{"compound": "In1 P1", "space_group": "F4̄3m", "system": "ordered Si-for-P substitution (1 per 8 P sites), F4̄3m In₈P₇Si simulation cell, zero net charge", "method": "r²SCAN", "remark": "good to about 1 Å³", "misfit volume per Si solute atom with respect to the pure host [Å3]": 4.0}